Simulation summary

* rhombohedral BaTiO3 (R3m), Ge on Ti's site: r2SCAN with HSE06 band edges + a polaron self-interaction correction (remark: a charge may not be stable) zero-phonon line (ZPL) for electron capture at q = +1 3.36 eV, d$_{FC}$ (electron capture, initial charge state +1) 0.96 eV, mean phonon energy ħω for electron capture at q = +1 53 meV, Huang–Rhys factor (lower bound) for electron capture in the +1 charge state 18.0, classical electron capture barrier ΔE$_b$ (initial charge +1) 1.51 eV, emission FWHM at 300 K for electron capture in charge state +1 0.60 eV